HSE06 on a learned potential's paths run on tetragonal SrCu₂O₂ (I4₁/amd), Cuᵢ diffusion, ion charge: 1, path: the easiest finished: migration barrier = 0.04 eV
DFT-r2SCAN run on Si3N4 (P63/m), Au migration by the interstitial mechanism, β-phase, charge +1 finished: migration barrier (along [0 0 1]) = 0.21 eV
DFT-HSE06 run on GaN, In migration by the interstitial mechanism, wurtzite, charge +1 (remark: In r2SCAN a form with the displaced host atom further from the guest, or the host further rearranged, lies up to 0.2 eV below the lowest compact form; this method missed its lab check) finished: migration barrier (within the (0 0 1) plane) = 1.52 eV
r2SCAN+rVV10 on a learned potential's paths run on TlHg5Cl11 (C2/m), Tl migration by the vacancy mechanism, charge: 1, path: the easiest finished: migration barrier = 1.65 eV
DFT-HSE06 run on rutile GeO₂, Ge diffusion via vacancies, -4 charge state (remark: not checked against measurements) finished: migration barrier (one hop, over the shortest distance, 2.87 Å) = 2.06 eV
r2SCAN on a learned potential's paths run on cubic Cu₂ZrIn (Fm3̄m), Cuᵢ diffusion, path: the easiest finished: migration barrier = 0.04 eV
DFT-HSE06 run on ordered ferroelectric HfZrO₄, Cᵢ diffusion, -2 charge state finished: migration barrier (along [1 0 0]) = 1.44 eV
r2SCAN+rVV10 on a learned potential's paths run on hexagonal BaAuAs (P6₃/mmc), Ba diffusion via vacancies, path: the easiest finished: migration barrier = 1.98 eV
DFT-HSE06 run on corundum Al₂O₃, Agᵢ diffusion, +1 charge state finished: migration barrier (within the (0 0 1) plane) = 1.54 eV
r2SCAN on a learned potential's paths run on orthorhombic SrGeOSe₂ (P2₁2₁2₁), Sr diffusion via vacancies, ion charge: 2, path: the easiest finished: migration barrier = 0.86 eV
RPA+ on r2SCAN's orbitals run on α-quartz SiO₂, O-vacancy-assisted migration of O-site C, neutral, unpaired electrons: 2 (remark: The r2SCAN search in the smaller supercell gave a path whose top lies 0.2 eV above this path's highest saddle in that same cell; this method missed its lab check) finished: migration barrier (in all three dimensions) = 4.59 eV
DFT-r2SCAN run on zinc-blende ZnSe, Sbᵢ diffusion, +1 charge state finished: migration barrier (in all three dimensions) = 0.54 eV
DFT-HSE06 run on wurtzite AlN, Agᵢ diffusion, +1 charge state finished: migration barrier (within the (0 0 1) plane) = 0.90 eV
DFT-r2SCAN run on zinc-blende ZnTe, Heᵢ diffusion, neutral (remark: this method missed its lab check) finished: migration barrier (in all three dimensions) = 0.59 eV
DFT-r2SCAN run on InGaZnO4, H migration by the interstitial mechanism, ordered crystalline, charge +1 (remark: this method missed its lab check) finished: migration barrier (along [0 1 0]) = 0.38 eV
DFT-HSE06 run on ordered zinc-blende InGaAs₂, Sbᵢ diffusion, +1 charge state (remark: The search reached its limit of time before it had tried every likely hop, so a lower path is likelier than usual) finished: migration barrier (along [1 0 0]) = 1.00 eV